First-principles data

Compound, Symmetry, Case, Functional, Remark, Result
orthorhombic Zr2CdN, Cmcm, -, GGA-PBEsol, without LO-TO splitting, highest-frequency Γ mode without LO–TO splitting 540 cm^-1
monoclinic VSnPtSe6, Cm, ferromagnetic (110) planes stacked antiferromagnetically, HSE12, -, highest spin moment of any atom 1.881 μB